Calculated properties

| Compound | Space group | Case | Functional | Remark | Result |
|---|---|---|---|---|---|
| cubic O3Sc2 | Ia-3 | N at the O position adjacent to a vacant O site, charge -1, atom: N with 4 Sc at 2.05 to 2.10 Å, part of the defect | PBEsol ΔSCF on r²SCAN geometries | such values missed their lab check | N 1s core-level shift with respect to N_O in the -1 charge state 0.02 eV |
| gaseous SiF3(OtBu) | - | name: (tert-butoxy)trifluorosilane | ωB97X-D3(BJ) | - | zero-point energy 3.736 eV |
| the reaction Al(C2H5)Cl2* → Al(C2H5)Cl* + Cl* on Al-terminated Al3Ti(110) | - | - | harmonic transition-state theory on optB88-vdW//rev-vdW-DF2 | the same calculation in rev-vdW-DF2 missed its lab check on barriers | log₁₀ of the forward rate constant kf (s⁻¹) at 200 °C 10.6; log₁₀ of the forward rate constant kf (s⁻¹) at 300 °C 11.0; log₁₀ of the forward rate constant kf (s⁻¹) at 400 °C 11.3; log10 of the reverse reaction rate per site in s⁻¹ at unit coverages and 300 °C 12.5; log10 of the reactive sticking coefficient at 300 °C 0.0 |
| bare (0001) face of ruthenium | - | reaction HfI4 → HfI4* (between the inhibitors) at a full inhibitor layer of bis(dimethylamino)dimethylsilane (bound by SiMe2(NMe2)2 → SiC6H17N2* + ½ H2; 1.9 per nm²), 1.57 nm² supercell | rev-vdW-DF2//r²SCAN+rVV10 | not checked against measurements; the inhibitors move aside, over an unknown barrier | reaction energy from the separated reactants to the adsorbed products -2.20 eV |
| gas-phase dissociative ionization e⁻ + HNEt2 → NHEt + C2H5⁺ + 2 e⁻ | - | parent molecule: diethylamine | CCSD(T)//ωB97X-D3(BJ) | - | thermochemical onset at 0 K 11.55 eV |
| gas-phase dissociative ionization e⁻ + Mo(PhEt)2 → Mo(PhEt) + PhEt⁺ + 2 e⁻ | - | PhEt: ethylbenzene | ωB97M-V//ωB97X-D3(BJ) | not checked against measurements | thermochemical onset at 0 K 12.09 eV |
| tetragonal Hf2Pd | I4/mmm | r²SCAN geometry | r²SCAN with spin–orbit coupling + Boltzmann transport with a constant mean free path | the same calculation in r2SCAN missed its lab check | Hall carrier density at 295 K from the absolute value of the average Hall coefficient 4.84 ×10²² cm⁻³; Hall mobility per nm of mean free path at 295 K 1.05 cm²/Vs |
| sphalerite-type Al0.75Sc0.25N with Ge occupying 12.5% of the cation sublattice and compensating vacancies occupying 4.17% of it | - | no applied stress, one SQS realization with cell contents Al28Sc12Ge6N48 | r²SCAN | not checked against measurements | unit-cell dimension a 4.515 Å |
| hydroxyl-terminated anatase-phase TiO2(001) carrying 4.7 singly coordinated OH groups per nm², after 4.7 OH groups per nm² were each replaced by one Cl | - | reaction OH(surface) + HCl(g) → Cl(surface) + H2O(g), 1.28 nm² surface cell | RPBE//r²SCAN+rVV10 | not checked against measurements | mean energy of reaction for building up this coverage from zero 0.08 eV; mean energy change of the reaction on going from 3.1 nm⁻² to this coverage 0.24 eV |
| β-N4Si3 | - | Al at the Si position adjacent to Si on the N site, charge +2, on the N site with 3 Si at 1.73 Å, atom: Al with 4 N at 1.80 to 2.07 Å, part of the defect | r²SCAN | - | net Bader charge on Al in the ground state 2.39 e |
| m-HfO2 | - | Ru in an interstitial position, spin-polarized, total moment 2 μB at charge state +2 and 1 μB at charge state +1 | DD-r²SCAN | the spin is unsure; such barriers missed their lab check, and real ones can be far lower | classical electron-capture energy barrier from the crossing of the configuration-coordinate curves, initial charge +2 1.87 eV; ΔEb for e⁻ capture (Marcus), initial charge state +2 1.70 eV |
| the reaction CH3CN* → CH2CN* + H* on Al/Co-terminated CoAl(110) | - | - | RPBE//rev-vdW-DF2 | not checked against measurements | ΔrE for separately adsorbed species 0.47 eV |
| zinc-blende SiGe | F-43m | Cr on Si's site, an ordered alloy, net spin 2 μB at charge 0 and 3 μB at charge -1 | r²SCAN | may be a broken-symmetry spin state; this method missed its lab check | acceptor ionization energy (-/0) 0.58 eV; E_CBM - E(-/0) 0.20 eV |
| formation of TiF3* and C2H6* from Ti(C2H5)F3* and H* on Al-terminated γ-TiAl(110) | - | - | harmonic transition-state theory on r²SCAN+rVV10//rev-vdW-DF2 | the same calculation in rev-vdW-DF2 missed its lab check on barriers; a much lower path may exist; the slab's lower magnetic state isn't used | log10 k_fwd (s⁻¹ per site, unit coverages) at 200 °C -0.2; log10 k_fwd (s⁻¹ per site, unit coverages) at 300 °C 2.2; log10 k_fwd (s⁻¹ per site, unit coverages) at 400 °C 4.0 |
| W | Im-3m | O migration by the interstitial mechanism | r²SCAN + harmonic transition-state theory | this method missed its lab check on diffusivities | log₁₀ D (D in m²/s) at 100 °C -8.8; log₁₀ D (D in m²/s) at 400 °C -8.0; log₁₀ D (D in m²/s) at 800 °C -7.6; activation energy for diffusion from the Arrhenius slope at 400 °C 0.15 eV; log₁₀[D₀/(m² s⁻¹)] at 400 °C -6.9 |
| V_O in a TiN(001)/m-HfO2(010)/TiN(001) stack | - | N = 9.4×10¹³ cm⁻², 2.0 Å from the electrode's outermost plane at interface 1, site with 3 Hf and 1 Ti bonds | r²SCAN | one site in one model; not checked against measurements | formation energy with the electron reservoir at the electrode Fermi level and O2 molecules as the atomic reservoir 5.74 eV; scavenging reaction energy, this site's O to an inner N site of the electrode with the N pushed interface-ward or into the interface, negative if favorable 5.83 eV; energy change on transferring O from this site to a pre-existing N vacancy in the gate metal (negative if favorable) 1.17 eV; energy change on moving this site's O atom to the closer interface (negative if energetically favorable) -0.38 eV |
| gas-phase reaction Ru(dmae)3 → Ru(dmae)2 + dmae | - | dmae: 2-dimethylaminoethoxo | a collision-limit estimate on r²SCAN-D4//PBE0-D3(BJ) | not checked against measurements; a ground state's spin is unsure | upper limit of log10 k∞ (k∞ in s⁻¹) at 200 °C -4.5; upper limit of log10 k∞ (k∞ in s⁻¹) at 300 °C 0.1; upper limit of log10 k∞ (k∞ in s⁻¹) at 400 °C 3.4 |
| an antiparallel bilayer of SnS2 midway between AbC AcB and AbC BaC stacking | - | under a vertical pressure of 4 GPa, sites lettered from the bottom, anions in capitals | HSE06-D3(BJ) on r²SCAN+rVV10 geometries | not checked against measurements; sensitive to the layer spacing, which this method didn't relax | relative energy (enthalpy) vs. AbC AcB stacking 61.16 meV per unit cell |
| NiAs-type BiPt | - | r²SCAN geometry | GGA-PBEsol | - | average carrier speed at the Fermi level 9.97 ×10⁵ m/s |
| amorphous In-Ga-Zn oxide (In:Ga:Zn = 5:1:6) | - | Ga atom (bonded to 4 O; 2.74 Å from the defect) at interstitial H (charge -1; as a hydroxyl; nearest metals Zn at 2.3 Å, Zn at 2.3 Å, Zn at 2.5 Å, In at 2.6 Å and Ga at 2.7 Å) | r²SCAN | such values missed their lab check; a learned potential made the glass; it may ionize in a larger cell; metals trap two of the electrons, and in HSE06 such forms are almost never as stable as charge +1; includes a lasting rearrangement of the glass | ⁷¹Ga quadrupolar coupling constant C_Q -9.4 MHz; asymmetry parameter η of the electric field gradient tensor 0.87 |
| adsorbed B2H6 on clean MgO(100) | - | coverage 0.71 per nm², reacted: 1 of its B on 2 Mg and 1 O, rearranged, and in the adsorbate 1 B-H bond opened | ωB97M-V//r²SCAN+rVV10 | not checked against measurements; other products may be lower | ΔE_ads, reactive, from the gas phase (exothermic < 0) -1.22 eV |
| amorphous InGaZnO4 | - | Ga atom (bonded to 6 O at 1.92 to 2.14 Å), pristine, quenched model 5 | HSE06 on r²SCAN geometries | such values missed their lab check; a learned potential made the glass | ⁷¹Ga quadrupolar coupling constant C_Q -9.0 MHz |
| electron-impact ion-pair formation from gas-phase (CH2SiH3)2 giving SiH3CHCH2SiH3⁺ and H⁻ | - | parent molecule: 1,4-disilabutane | PBE0-D3(BJ)//ωB97X-D3(BJ) | not checked against measurements | thermochemical onset at 0 K 10.33 eV |
| β-ZrF4(100) | - | reaction Zr(OCH3)* + F* + CH3OH(g) → Zr(OCH3)2* + HF(g) at a top Zr atom (originally bonded to 6 F), 1.54 nm² cell | RPBE//r²SCAN+rVV10 | not checked against measurements; a state may be metastable | reaction energy of the ligand uptake step 0.57 eV |
| bare C54-phase TiSi2(001) | - | surface Si atom (bonded to 2 Si and 4 Ti, and to C of the adsorbate; 0.1 Å above the adsorbate-free surface's top heavy atom; one of 2 alike) beside intact adsorbed hexafluorobutadiene, areal coverage of 0.64 per square nanometer | r²SCAN ΔSCF on r²SCAN+rVV10 geometries | its lab check passed, but had no case like this; the thin slab distorts; the surface is metastable, as it has a lower form; at best metastable, as a reacted form is lower | BE(Si 2p3/2) relative to the Fermi edge with single-line experimental calibration 99.45 eV; ΔEB(Si 2p3/2) relative to the substrate line 0.47 eV; initial-state contribution to the substrate-referenced silicon 2p3/2 binding-energy shift 0.43 eV; final-state relaxation term in BE(Si 2p3/2) − BE(substrate Si 2p3/2) 0.04 eV |
| gaseous BMe3(PH3) | - | name: trimethyl(phosphine)boron | ωB97X-D3(BJ) | - | Hirshfeld atomic charge of B 0.01 e; q_Hirshfeld per Me ligand -0.12 e; Hirshfeld charge of the phosphine ligand 0.36 e |
| amorphous GaF3 | - | reaction GaCl* + F* + SiCl4(g) → GaCl2* + SiFCl3(g) at a top Ga atom (originally bonded to 5 F), 1.39 nm² surface cell | RPBE//r²SCAN+rVV10 | not checked against measurements; a state may be metastable; one site of one small amorphous model | reaction energy of the ligand uptake step -0.38 eV |
| interstitial H near SiO2 on Si-strained Si0.5Ge0.5(001) | - | 2.1 Å inside the Si0.5Ge0.5 from interface no. 1, bonded to 2 Si for the +1 charge state, to 1 Si for the -1 charge state | HSE06 | one site in one model; a metastable level; includes a wider rearrangement of the stack; its depth differs with its charge; this method missed its lab check | energy of the 0/-1 transition level relative to the valence-band edge of Si0.5Ge0.5 0.05 eV; trap level (0/-1) below EC of Si0.5Ge0.5 0.68 eV; 0/-1 CTL referenced to the VBM of amorphous SiO2 4.04 eV; thermodynamic transition level (0/-1), energy below the conduction band minimum of amorphous SiO2 3.43 eV |
| S at the Σ3 (111)[1-10] symmetric tilt grain boundary in bcc Mo | - | interstitial, 5.82 solute atoms per nm² | PBEsol + Landauer transport | the same calculation in r2SCAN missed its lab check on pure metals' clean boundaries; the solute changed the boundary's structure; may not be converged | change in specific resistance relative to the clean grain boundary 0.444 fΩ m²; RA product 1.22 fΩ m²; mean electron reflection probability 60.3 %; Landauer–Büttiker conductance per unit area 0.4957 ×10¹⁵ S/m² |
| gaseous TaF4(SMe) | - | - | PBE0-D3(BJ) | - | smallest Ta-F interatomic distance, central atom to ligand 1.850 Å; longest Ta–F coordination distance at the Ta center 1.877 Å; d_Ta-S (central atom-ligand bond) 2.346 Å; IAO net atomic charge on the central tantalum atom 2.00 e; q(Ta) of the central atom from Bader analysis 3.01 e |
| rhombohedral AgInSe2 | R-3m | r²SCAN geometry | PBEsol + Boltzmann transport with a constant relaxation time | the same calculation in r2SCAN missed its lab check on Hall coefficients for a constant mean free path; it has a gap, or nearly one, in some functional, so may be no metal; the lattice has imaginary phonons at 295 K in one or more functionals; the mean Hall coefficient's sign depends on the scattering that is assumed | weak-field ordinary Hall coefficient at 295 K with the magnetic field along the a axis -21.6 ×10⁻¹⁰ m³/C; normal Hall coefficient at 295 K in a weak magnetic field parallel to c (negative for n-type conduction) -25.5 ×10⁻¹⁰ m³/C; direction-averaged ordinary low-field Hall coefficient RH at 295 K (negative for electrons) -22.9 ×10⁻¹⁰ m³/C |
| rhombohedral Sb2Te3 | - | Ta in an interstitial position | r²SCAN+rVV10 with HSE06 band edges | an unsure finite-size correction; a lower state may be missing; a charge may not be stable; this method missed its lab check on levels | zero-phonon line (ZPL) for electron capture at q = +3 0.24 eV; Franck–Condon shift for electron capture at charge +3 0.05 eV; PL FWHM (300 K, electron capture, initial charge +3) 0.12 eV |